DFT results

According to PET-OMAD-S (machine-learned potential), rhombohedral Sr4MgSe5 (space group R-3m, #166) has an E_form of -1.89 eV atom⁻¹.